{"formula": "HfZr3O8", "sg": "Pmm2", "case": "+0.8% biaxial strain in the (100) plane", "xc": "PBE", "remark": "doubtful", "hole effective mass (harmonic mean over directions) [m0]": 1.251}
{"formula": "cesium silver bismuth fluoride Cs2AgBiF6", "sg": "Fm-3m", "xc": "AM05", "hole effective mass (harmonic mean over directions) [m0]": 0.826}
{"formula": "calcium cadmium phosphide CaCd2P2", "sg": "P-3m1", "case": "at 3 GPa", "xc": "PBEsol", "hole effective mass (harmonic mean over directions) [m0]": 0.184}
{"formula": "HfSi5N8", "sg": "Pm", "case": "on the lattice of GeSi5N8", "xc": "PBE", "hole effective mass (harmonic mean over directions) [m0]": 1.170}
{"formula": "MgZnSe2", "sg": "P3m1", "xc": "PBE", "hole effective mass (harmonic mean over directions) [m0]": 0.348}
{"formula": "Sc3InN4", "sg": "R-3m", "case": "-3% biaxial strain in the (0001) plane, other dimensions held", "xc": "PBEsol", "hole effective mass (harmonic mean over directions) [m0]": 0.381, "E_strained − E_unstrained [meV atom⁻¹]": 36.98, "mean in-plane stress σ_∥ (positive = tensile) [GPa]": -17.92}
{"formula": "GeAsO3", "sg": "Fm-3m", "xc": "SCAN", "hole effective mass (harmonic mean over directions) [m0]": 0.876}
{"formula": "indium gallium sulfide InGaS2", "sg": "P6_3mc", "case": "-1.5% biaxial strain in the (0001) plane", "xc": "LDA", "hole effective mass (harmonic mean over directions) [m0]": 0.330}
{"formula": "GaBN2", "sg": "P-4m2", "xc": "AM05", "hole effective mass (harmonic mean over directions) [m0]": 0.552, "G_Hill [GPa]": 180.6, "Young's modulus (Voigt–Reuss–Hill average) [GPa]": 440.4, "elastic constant C11 [GPa]": 535.3, "elastic constant C12 [GPa]": 52.61}
{"formula": "rock-salt silver chloride", "case": "+1% biaxial strain in the (001) plane", "xc": "LDA", "hole effective mass (harmonic mean over directions) [m0]": 0.580, "E_strained − E_unstrained [meV atom⁻¹]": 0.955, "mean in-plane stress σ_∥ (positive = tensile) [GPa]": 0.813}
{"formula": "sodium ytterbium sulfide NaYbS2", "sg": "R-3m", "xc": "mBJ+SOC", "remark": "4f levels left out", "hole effective mass (harmonic mean over directions) [m0]": 0.731}
{"formula": "SrKCO3F", "sg": "P-6m2", "xc": "LDA", "remark": "doubtful", "hole effective mass (harmonic mean over directions) [m0]": 1.605}
{"formula": "HgGeSe2", "sg": "Pmn2_1", "case": "+2.4% biaxial strain in the (001) plane, other dimensions held", "xc": "PBEsol", "hole effective mass (harmonic mean over directions) [m0]": 0.872, "E_strained − E_unstrained [meV atom⁻¹]": 5.586, "mean in-plane stress σ_∥ (positive = tensile) [GPa]": 1.511}
{"formula": "strontium cerate", "sg": "P3m1", "case": "-1% biaxial strain in the (0001) plane", "xc": "PBE", "remark": "doubtful", "hole effective mass (harmonic mean over directions) [m0]": 3.637}
{"formula": "yttrium gallium oxide YGa3O6", "sg": "R3", "case": "-3% biaxial strain in the (0001) plane, other dimensions held", "xc": "r2SCAN+D3(BJ)-ATM", "remark": "doubtful", "hole effective mass (harmonic mean over directions) [m0]": 2.736}
{"formula": "Sr2AlSbO6", "sg": "Fm-3m", "xc": "LAK", "remark": "doubtful", "hole effective mass (harmonic mean over directions) [m0]": 0.990}
{"formula": "strontium lead tin oxide SrPbSn2O6", "sg": "P4/mmm", "xc": "r2SCAN", "remark": "doubtful", "hole effective mass (harmonic mean over directions) [m0]": 1.336}
{"formula": "TiO2", "sg": "Fm-3m", "case": "on the lattice of ZrO2", "xc": "PBEsol", "hole effective mass (harmonic mean over directions) [m0]": 0.563, "expt.": "unstrained TiO2 (anatase, I41/amd): hole mass = 0.8 m_e (298 K)"}
{"formula": "Zr3S2Se4", "sg": "P-3m1", "case": "on the lattice of Sn3S2Se4", "xc": "LDA", "remark": "doubtful: the gap is so narrow that the bands may be inverted", "hole effective mass (harmonic mean over directions) [m0]": 0.251}
{"formula": "barium indium telluride BaIn2Te4", "case": "free-standing 2D crystal, on the lattice of BaBi2Te4", "xc": "GLLB-SC", "hole effective mass (harmonic mean over directions) [m0]": 0.394}
{"formula": "tantalum niobium oxide Ta3NbO10", "sg": "Pm", "case": "at 15 GPa", "xc": "PBEsol", "hole effective mass (harmonic mean over directions) [m0]": 1.884}
{"formula": "PbCdSTe", "sg": "R3m", "xc": "r2SCAN", "hole effective mass (harmonic mean over directions) [m0]": 0.458}
{"formula": "Ba3GeO4", "sg": "Pm-3m", "xc": "PBEsol", "hole effective mass (harmonic mean over directions) [m0]": 0.849, "G_Hill [GPa]": 40.65, "Young's modulus (Voigt–Reuss–Hill average) [GPa]": 105.0, "elastic constant C11 [GPa]": 155.5, "elastic constant C12 [GPa]": 48.37}
{"formula": "Ga2In2SSe3", "case": "free-standing 2D crystal, +0.75% biaxial strain in its plane", "xc": "GLLB-SC", "remark": "doubtful", "hole effective mass (harmonic mean over directions) [m0]": 2.884}
{"formula": "YAl2N3", "sg": "Cmc21", "xc": "PBEsol", "hole effective mass (harmonic mean over directions) [m0]": 1.271}
{"formula": "W2S3Se", "sg": "P3m1", "xc": "GFN1-xTB (tight binding)", "hole effective mass (harmonic mean over directions) [m0]": 0.712}
{"formula": "Al2Ga3InP2As4", "sg": "P1", "case": "+1% uniaxial strain along [100]", "xc": "PBEsol", "hole effective mass (harmonic mean over directions) [m0]": 0.161, "E_strained − E_unstrained [meV atom⁻¹]": 0.758, "uniaxial stress σ (positive in tension) [GPa]": 1.069}
{"formula": "lutetium nickel phosphide LuNiP", "sg": "F-43m", "xc": "r2SCAN", "hole effective mass (harmonic mean over directions) [m0]": 0.213, "G_Hill [GPa]": 54.74, "Young's modulus (Voigt–Reuss–Hill average) [GPa]": 143.7, "elastic constant C11 [GPa]": 217.9, "elastic constant C12 [GPa]": 82.76}
{"formula": "perovskite cadmium metastannate", "xc": "GLLB-SC", "hole effective mass (harmonic mean over directions) [m0]": 2.045}
{"formula": "barium lead tantalum sulfide Ba3Pb3Ta4S16", "sg": "C2/m", "xc": "PBE", "remark": "doubtful", "hole effective mass (harmonic mean over directions) [m0]": 1.642}
{"formula": "silicon carbide", "sg": "P3m1", "case": "at 3 GPa", "xc": "GFN1-xTB (tight binding)", "hole effective mass (harmonic mean over directions) [m0]": 0.928, "expt.": "SiC (α, P63mc) at ambient pressure: hole mass = 1 m_e (weighted average)"}
{"formula": "lithium nickel hydride Li2NiH4", "sg": "I4/mmm", "xc": "PBE", "hole effective mass (harmonic mean over directions) [m0]": 2.153, "G_Hill [GPa]": 14.41, "Young's modulus (Voigt–Reuss–Hill average) [GPa]": 37.39, "elastic constant C11 [GPa]": 90.73, "elastic constant C12 [GPa]": 4.59}